Computed values

formula; symmetry; system; theory; result
Pt2NiAgCo8; P2/m; -2% uniaxial strain along [010]; DFT (PBEsol); net magnetic moment 1.3 μB per atom
Sn2Ge5Se7; R-3m; biaxially strained by +3% in the (0001) plane; MACE-MPA-0 (machine-learned potential); "energy relative to the unstrained cell 8.828 meV/atom; mean in-plane stress, positive in tension 1.946 GPa"
Sc2N3; P-3m1; -; PET-OMat-S (machine-learned potential); volume 12 Å³ per atom
Mg2La3In; Cmmm; -; r2SCAN meta-GGA; density of states within about 0.2 eV of the Fermi level 1.007 states/eV per atom
Ni2Co5Cu; Cmmm; in the unit cell of Pt2Co5Cu; DFT (PBEsol); net magnetic moment 1.2 μB per atom
Mg2CdPbSeTe3; Pm; -; r2SCAN meta-GGA; hole mass (harmonic mean over directions) 0.702 m_e
phenanthrene (C14H10); -; at a pressure of 3 GPa; HSE06+D3(BJ); theoretical band gap 3.3 eV
Mo3Pt3Co2; Pmm2; -; r2SCAN meta-GGA; "density of states within about 0.2 eV of the Fermi level 0.766 states/eV per atom; spin polarisation near the Fermi level -20.89 %; largest spin moment on one atom 1.822 μB"